{"formula": "tetragonal GeBiInSe₄", "sg": "I-4m2, tetragonal", "xc": "DFT-LDA", "V/N [Å³/atom]": 24.9}
{"formula": "Ta5Nb5Si6", "sg": "I-4", "xc": "MACE-MPA-0 (machine-learned potential)", "remark": "without LO-TO splitting", "highest-frequency Γ mode without LO–TO splitting [cm-1]": 479}
{"formula": "monoclinic Se₃Cl₂", "sg": "P2₁/c, monoclinic", "case": "+2.4% uniaxial strain along [100]", "xc": "SCAN", "remark": "doubtful", "hole eff. mass (directional harmonic avg.) [m_0]": 1.212}
{"formula": "rhombohedral CdInAlO₄", "sg": "R3m, rhombohedral", "case": "at 5 GPa", "xc": "DFT (PBE)", "lattice constant a [angstrom]": 3.319, "lattice parameter c [angstrom]": 27.10, "density [g/cc]": 6.133, "average nearest-neighbor distance [angstrom]": 1.998, "distance from aluminum to the closest atom in its first coordination shell [angstrom]": 1.841, "longest Al–neighbour distance in the first coordination sphere [angstrom]": 1.917}